First-principles data

With DFT-PBEsol, we obtain for randomly placed interstitial H atoms in CoSi2 (space group Fm-3m) (5.8 per 100 lattice sites) a minimum H–H nearest-neighbor distance of 2.19 angstrom, a minimum H–Co nearest-neighbor distance of 1.47 angstrom, a minimum H–Si nearest-neighbor distance of 1.87 angstrom, a minimum Co–Co nearest-neighbor distance of 3.61 angstrom, a minimum Co–Si nearest-neighbor distance of 2.23 angstrom and a minimum Si–Si nearest-neighbor distance of 2.54 angstrom.
With DFT-PBEsol, we obtain for randomly placed interstitial H atoms in MoSi2 (space group I4/mmm) (5.8 per 100 lattice sites) a minimum H–H nearest-neighbor distance of 2.02 angstrom, a minimum H–Mo nearest-neighbor distance of 1.83 angstrom, a minimum H–Si nearest-neighbor distance of 1.71 angstrom, a minimum Mo–Mo nearest-neighbor distance of 3.17 angstrom, a minimum Mo–Si nearest-neighbor distance of 2.48 angstrom and a minimum Si–Si nearest-neighbor distance of 2.47 angstrom.